Computed values

Na₂TeO₄ (sodium tellurate) (I4̄2m, no. 121) by LDA => E_f -1.48 eV/atom; vs experimental value: Na2TeO4 (phase not stated): formation enthalpy = -313 kcal/mol, or -1.94 eV/atom (298 K)
Sc₃NiAu₂ (P4/mmm, no. 123) by SCAN (remark: doubtful: it includes the strain energy of another functional's geometry) => E_f -0.89 eV/atom
LaSr₄ (R3̄m, no. 166) by LDA => E_f 0.12 eV/atom
MgGeSe₃ (R3̄, no. 148) by BLYP => E_f -0.48 eV/atom
CaY₂Ru (P4/mmm, no. 123) by PBEsol => E_f -0.18 eV/atom
YAlSi (I4₁md, no. 109) by r²SCAN+SOC => E_f -0.68 eV/atom
Na₂CdGeS₄ (I4̄, no. 82) by PBEsol => E_f -0.79 eV/atom
In₃Ga₂N₄As (R3m, no. 160) by SevenNet-l3i5 (machine-learned potential) => E_f -0.03 eV/atom
HgMg3Te2Se2 (Amm2) by TM => E_f -0.78 eV/atom
NbTa₂W₃ (P4/mmm, no. 123) by PET-MAD-S 1.6 (machine-learned potential) => E_f -0.06 eV/atom
BaCaSnBi (Pmmm) by r²SCAN => E_f -0.73 eV/atom
AgAlSiSe₄ (I4̄, no. 82) by SCAN => E_f -0.61 eV/atom
MnFeAgAl₃ (I4/mmm, no. 139) by HSE06 (remark: doubtful) => E_f -0.07 eV/atom
MoNi6Zn (P4/mmm) by AM05 (remark: doubtful: it includes the strain energy of another functional's geometry) => E_f -0.18 eV/atom
HfO₂ (hafnia) (Pa3̄, no. 205) by PBEsol => E_f -3.41 eV/atom; vs experimental value: HfO2 (phase not stated): formation enthalpy = -1113 kJ/mol (298 K)
Na₂CdSiS₃Te (Cm, no. 8) by PET-MAD-S 1.6 (machine-learned potential) => E_f -0.94 eV/atom
ZrSH2 (R3m) by MACE-MPA-0 (machine-learned potential) => E_f -0.91 eV/atom
Ti₂CoAl₈ (P4/mmm, no. 123) by MACE-MPA-0 (machine-learned potential) => E_f -0.43 eV/atom
Y₃Ni₂Au (P4/mmm, no. 123) by PBEsol => E_f -0.51 eV/atom
MoPb₂ (I4/mcm, no. 140) by HSE06 => E_f 0.38 eV/atom
Li3TaS4 (P-43m) by PBEsol => E_f -1.16 eV/atom
Ba₃CaRu₂O₉ (P3̄m1, no. 164) by SCAN (remark: doubtful: it includes the strain energy of another functional's geometry) => E_f -2.37 eV/atom
SrFeIrP2 (I-4m2) by r²SCAN => E_f -0.84 eV/atom
ordered CuInSe₀.₅S₀.₅Te (C2, no. 5) by PBEsol+D3 (remark: doubtful: it includes the strain energy of another functional's geometry) => E_f -0.32 eV/atom